LaLiSi3 (space group I4mm, no. 107), on the lattice of LaRhSi3; PBEsol; product of resistivity and electron mean free path along the c direction 44.55 10⁻¹⁶ Ω m²
IrO2 (space group P42/mnm, no. 136), at 1.5 GPa; r2SCAN; product of resistivity and electron mean free path along the c direction 15.96 10⁻¹⁶ Ω m²
Ga3N2As (space group P3m1); r2SCAN+rVV10; product of resistivity and electron mean free path along the c direction 91.61 10⁻¹⁶ Ω m²
TiGeSb (space group P4/nmm, no. 129); r2SCAN; product of resistivity and electron mean free path along the c direction 50.26 10⁻¹⁶ Ω m²